Computed values

When Hf2Ti2N [Cmmm] is calculated with optB86b-vdW (remark: doubtful: it includes the strain energy of another functional's geometry), the ΔE_mix vs. Cmmm Ti4N and Cmmm Hf4N is 13.47 meV/atom.
We ran optB86b-vdW on TiHf3N [Amm2, #38] (remark: doubtful: it includes the strain energy of another functional's geometry) and found that its ΔE_mix vs. Cmmm Ti4N and Cmmm Hf4N is 25.99 meV/atom.